r2SCAN+rVV10 run on amorphous SiOₓ with x = 1.75 (modelled as Si40O70), reaction Si-O + H2 → Si-H + H-O of one molecule with one Si-O bond, at one 1.65 Å bond picked for a low transition state, with the attacked Si bonded to 2 O and 2 Si, and the leaving O to 2 Si at an angle of 146° to the bond, in the product (remark: the glass is a bond-switching model) finished: distance from the attacked Si to the leaving O = 3.46 Å, distance from the attacked Si to the molecule's attacking H = 1.47 Å, distance from the molecule's attacking H to the transferred H = 1.94 Å, distance from the leaving O to the transferred H = 0.96 Å
r2SCAN+rVV10 run on amorphous ZrSiO4, reaction Si-O + NH3 → Si-NH2 + H-O of one molecule with one Si-O bond, at one 1.68 Å bond picked as typical, with the attacked Si bonded to 4 O, and the leaving O to 2 Si and 1 Zr at angles of 87° and 123° to the bond, with the molecule beside it, before it reacts (remark: a learned potential made the glass; other bonds change too) finished: distance from the attacked Si to the leaving O = 1.68 Å, distance from the attacked Si to the molecule's N = 3.47 Å, distance from the molecule's N to the transferred H = 1.02 Å, distance from the leaving O to the transferred H = 3.54 Å
r2SCAN+rVV10 run on amorphous Si30B8O72 (borosilicate glass, 4 B : 15 Si), reaction Si-O + NH3 → Si-NH2 + H-O of one molecule with one Si-O bond, single typical site, bond length 1.61 Å, target Si coordination: 4 O, leaving O coordination: 2 Si, bond angle at O: 144°, molecule alongside but not yet reacted (remark: the glass is a bond-switching model) finished: distance from the attacked Si to the leaving O = 1.61 Å, distance from the attacked Si to the molecule's N = 3.27 Å, distance from the molecule's N to the transferred H = 1.02 Å, distance from the leaving O to the transferred H = 3.29 Å
r2SCAN+rVV10 run on Na2Si2O5 in non-crystalline form, reaction Si-O + HF → Si-F + H-O of one molecule with one Si-O bond, at one 1.57 Å bond picked for a low transition state, with the attacked Si bonded to 4 O, and the leaving O to 1 Si and 3 Na at angles of 94°, 99° and 127° to the bond, in the product (remark: a learned potential made the glass; other bonds change too; the attacked bond doesn't fully break) finished: distance from the attacked Si to the leaving O = 1.67 Å, distance from the attacked Si to the molecule's F = 1.74 Å, distance from the molecule's F to the transferred H = 2.32 Å, distance from the leaving O to the transferred H = 1.00 Å
r2SCAN+rVV10 run on amorphous La2Si2O7, reaction Si-O + HBr → Si-Br + H-O of one molecule with one Si-O bond, at one 1.66 Å bond picked as typical, with the attacked Si bonded to 4 O, and the leaving O to 2 Si at an angle of 118° to the bond, with the molecule beside it, before it reacts (remark: a learned potential made the glass; other bonds change too) finished: distance from the attacked Si to the leaving O = 1.65 Å, distance from the attacked Si to the molecule's Br = 3.19 Å, distance from the molecule's Br to the transferred H = 1.44 Å, distance from the leaving O to the transferred H = 2.12 Å
r2SCAN+rVV10 run on densified amorphous SiO2, reaction Si-O + NH3 → Si-NH2 + H-O of one molecule with one Si-O bond, at one 1.61 Å bond picked as typical, with the attacked Si bonded to 4 O, and the leaving O to 2 Si at an angle of 148° to the bond, in the product (remark: the glass is a bond-switching model; other bonds change too) finished: distance from the attacked Si to the leaving O = 2.60 Å, distance from the attacked Si to the molecule's N = 1.77 Å, distance from the molecule's N to the transferred H = 3.27 Å, distance from the leaving O to the transferred H = 0.97 Å
r2SCAN+rVV10 run on Zn2SiO4 in non-crystalline form, reaction Si-O + CH3OH → Si-OCH3 + H-O of one molecule with one Si-O bond, at one 1.66 Å bond picked for a low transition state and for a low product, with the attacked Si bonded to 4 O, and the leaving O to 1 Si and 2 Zn at angles of 125° and 130° to the bond, in the product (remark: a learned potential made the glass; other bonds change too) finished: distance from the attacked Si to the leaving O = 3.39 Å, distance from the attacked Si to the molecule's O = 1.68 Å, distance from the molecule's O to the transferred H = 3.85 Å, distance from the leaving O to the transferred H = 0.98 Å
r2SCAN+rVV10 run on Hf2Si2O5N2 in non-crystalline form, reaction Si-O + HCl → Si-Cl + H-O of one molecule with one Si-O bond, molecule alongside, prior to cleavage of one 1.61 Å bond selected for a low saddle-point energy, between the attacked Si (bonded to 3 O, 1 N) and the leaving O (bonded to 2 Si, bond angle 176°) (remark: a learned potential made the glass) finished: distance from the attacked Si to the leaving O = 1.61 Å, distance from the attacked Si to the molecule's Cl = 3.83 Å, distance from the molecule's Cl to the transferred H = 1.30 Å, distance from the leaving O to the transferred H = 4.99 Å